| Formula | Space group | System | Theory | Remark | Surface energy [J/m²] |
|---|---|---|---|---|---|
| (010) Ti5WGe2Si2 surface | #65 | film thickness 6.5 Å | HISS | doubtful: it includes the strain energy of another functional's geometry | 1.51 |
| (10-10) Nb6FeAs2 surface | #189 | film thickness 6.1 Å | SevenNet-0 (machine-learned potential) | - | 1.55 |
| (100) CaMnNiP2 surface | #119 | film thickness 7.5 Å | rMS-RPBEl | doubtful: it includes the strain energy of another functional's geometry | 1.24 |
| (110) Mg2Zr2Ti surface | #139 | film thickness 8.5 Å | r2SCAN | - | 1.46 |
| (001) YHfSb surface | #129 | film thickness 8.1 Å | r2SCAN | - | 0.90 |
| (110) half-Heusler TiIrAs surface | #216 | film thickness 6.2 Å | PBEsol | - | 1.98 |
| (110) NbCuAl surface | #107 | film thickness 16.2 Å | HSE06 | doubtful: it includes the strain energy of another functional's geometry | 1.93 |
| CaSc4Ga5 | P4/mmm | (110) surface, 9.5 Å film | r²SCAN-L | doubtful: it includes the strain energy of another functional's geometry | 1.00 |
| ZnBi2F8 | C2/m | (010) surface, 7.3 Å film | HISS | doubtful: it includes the strain energy of another functional's geometry | 0.41 |
| (110) Ti3MoNi2 surface | #123 | film thickness 6.6 Å | EAM (force field) | - | 1.68 |
| (010) Mg2C3 surface | #12 | film thickness 11.6 Å | r²SCAN+rVV10 | doubtful: it includes the strain energy of another functional's geometry | 0.95 |
| (100) Y3GeC surface | #63 | film thickness 7.4 Å | HSE06 | doubtful: it includes the strain energy of another functional's geometry | 1.22 |
| (110) Zr2CrZn surface | #123 | film thickness 11.5 Å | r2SCAN | doubtful: the reference from which the result counts may be unsound | 1.29 |
| Sn5Se6 | C2/m | (010) surface, 12.3 Å film | HSE06 | doubtful: it includes the strain energy of another functional's geometry | 0.35 |
| (10-10) ZrPo surface | #194 | film thickness 9.8 Å | BEEF-vdW | doubtful: it includes the strain energy of another functional's geometry | 0.62 |
| (11-20) CaCdPH surface | #186 | film thickness 10.5 Å | HISS | doubtful: it includes the strain energy of another functional's geometry | 0.75 |
| (001) Mn2Fe2Co3 surface | #139 | film thickness 9.9 Å | PET-OMat-S (machine-learned potential) | - | 2.56 |
| (110) PbHfO3 surface | #12 | film thickness 3.7 Å | PBEsol | - | 0.47 |
| Sc2RhPd | P4/mmm | (110) surface, 9.0 Å film | r2SCAN | - | 1.44 |
| (010) In3Al2P4As surface | #44 | film thickness 6.1 Å | PBEsol | - | 0.82 |
| (10-10) wurtzite BP surface | - | film thickness 8.3 Å | PBEsol | - | 1.67 |
| (10-10) D019 WIr3 surface | - | film thickness 9.5 Å | HSE06 | doubtful: it includes the strain energy of another functional's geometry | 3.32 |
| (11-20) Pd3AuSn6 surface | #166 | film thickness 8.8 Å | PBEsol | - | 0.81 |
| SrNiAl2 | R3m | (11-20) surface, 4.2 Å film | PET-OMat-S (machine-learned potential) | - | 0.91 |
| (110) CaAlSi surface | #109 | film thickness 13.4 Å | r2SCAN | - | 0.94 |
| (110) HfV2O6 surface | #12 | film thickness 6.5 Å | r2SCAN | - | 0.70 |
| (100) URu2Si2 surface | #139 | film thickness 6.2 Å | r2SCAN | not the ground state | 2.38 |
| (11-20) HfV3In2C2 surface | #156 | film thickness 4.6 Å | HSE06 | doubtful: it includes the strain energy of another functional's geometry | 1.97 |
| (110) RbK2H2F surface | #139 | film thickness 11.2 Å | LDA | doubtful: it includes the strain energy of another functional's geometry | 0.25 |
| (11-20) KNaHg2Br6 surface | #148 | film thickness 14.2 Å | r2SCAN | doubtful: the cells may differ in a second way, such as a distortion that only some of them made, so their differences needn't come from the stated change | 0.09 |
| TaNbGe4 | C2/m | (100) surface, 8.5 Å film | r2SCAN | - | 1.30 |
| (100) Y2Al3Si2 surface | #12 | film thickness 19.8 Å | PET-MAD-S 1.6 (machine-learned potential) | - | 1.22 |